First-principles data

r2SCAN ΔSCF on r2SCAN+rVV10 geometries predicts that a surface W atom (bonded to 10 W, and to 2 C of the adsorbate; 0.1 Å above the adsorbate-free surface's top heavy atom) beside intact adsorbed ZrCp(NMe2)3 on bare W(110) (coverage 0.88 per nm²) (remark: its lab check passed, but had no case like this; partly dissociated, with a bond stretched by over 18%) has a W 4f7/2 core-level binding energy (CLBE, Fermi-level reference, aligned to one measured peak) of 31.33 eV, a ΔEB(W 4f7/2) relative to the substrate line of -0.06 eV, a W 4f7/2 CLS in the initial-state approximation, relative to the substrate peak of 0.10 eV and a final-state contribution to the W 4f7/2 core-level shift relative to the substrate peak of -0.16 eV.